Simulation summary

compound & space group & functional & result & measured \\
\hline
(001) ZrSrO$_3$ surface & Imma & r2SCAN meta-GGA & surface energy 1.4 J/m² & - \\
FeO & I$\bar{4}$m2 & r2SCAN+U & shear modulus 29 GPa; Young's modulus 80 GPa & FeO (wüstite, Fm-3m): shear modulus 47 GPa (298 K, polycrystalline average) \\
Fe$_2$MnF$_8$ & Cmmm & HSE06 hybrid DFT & formation energy -2.7 eV per atom & - \\
GaNbO5Sb & C2/c & r2SCAN+rVV10 & density 6.05 g/cm³; energy above competing phases 69 meV/atom & - \\